Computed values

CrGeVO6 (P42nm)
functional: r2SCAN+U
Bader partial charge averaged over Cr sites: 1.94 e
Bader partial charge averaged over Ge sites: 2.58 e
Bader partial charge averaged over V sites: 2.42 e
Bader partial charge averaged over O sites: -1.16 e